DFT results

PBE0 gives Li3ClI2 [Imm2] a calculated widest band gap in the vicinity of the Fermi level of 5.852 eV and a calculated energy gap between occupied and unoccupied states of 5.852 eV.
HSE06 gives AlIn₇As₈ [#25] a calculated widest band gap in the vicinity of the Fermi level of 0.649 eV and a calculated energy gap between occupied and unoccupied states of 0.649 eV.
r2SCAN predicts that a N atom occupying an O lattice site in Ca₂SrTeO₆ [#148] (1 in 18) has a total spin magnetic moment of the cell of 1 μB and a maximum local spin moment of 0.698 μB.
HSEsol gives Ir₂RuY₄(0001) [#166] (15.5 Å film) a calculated electronic band gap of 0.00 eV.
HISS gives Al₄Sc₂As₅Se [#5] an electronic density of states near the Fermi level (within about 0.4 eV) of 0.119 states/eV per atom and an E_mix (ref. Sc₆As₅Se and Al₆As₅Se, both C2/m) of 70.19 meV per atom.
PET-OMAD-S (machine-learned potential) predicts that Nb₂Ti₃C₂N₃ [#139] has an incompressibility of 269 GPa.
PBEsol gives ZnHg₂STe₂(100) [#119] (8.7 Å film) a calculated electronic band gap of 0.62 eV.
r²SCAN+SOC predicts that NbSi₂ [#151] has an electronic density of states near the Fermi level (within about 0.4 eV) of 0.301 states/eV per atom.
PBEsol gives a neutral Cu-on-Se antisite (site 2 of 2) in Cu2ZnSiSSe3 [P1] (40-atom cell, from the pure elements) a defect formation enthalpy ΔHf of 3.14 eV.
HSE06 gives AgNiCaGe(100) [#129] (7.9 Å film) (remark: doubtful: it includes the strain energy of another functional's geometry) a surface energy γ of 0.74 J/m^2.
PBEsol predicts that Sb substituting for Fe in BaLa2FeS5 [I4/mcm] (1 in 4) (remark: doubtful: it relaxed to a cell whose proportions differ from the given one's by over 8%) has a total spin magnetic moment of the cell of 11 μB and a maximum local spin moment of 2.998 μB.
HSE06 gives SnZn₂SiN₄(110) [#31] (8.4 Å film) a conduction band minimum below the vacuum level of 3.47 eV.
HSE06 gives a neutral Ga antisite on the Sb site (site 1 of 7) in Al₂Ga₅Sb₇ [#160] (42-atom cell) a calculated widest band gap in the vicinity of the Fermi level of 0.368 eV and a calculated energy gap between occupied and unoccupied states of 0.000 eV.
HSEsol predicts that Al₃InP₃Sb [#160] has a calculated lowest direct bandgap of 1.289 eV.
rev-vdW-DF2 predicts that Bi₂PdNiZr₂ [#25] has an electronic density of states near the Fermi level (within about 0.4 eV) of 0.743 states/eV per atom and an E_mix (ref. ZrNiBi and ZrPdBi, both Pmma) of 16.05 meV per atom.
PBEsol predicts that AlCu₃Ti₂(100) [#65] (6.2 Å film) has a magnetic moment of 0.29 μ_B/atom.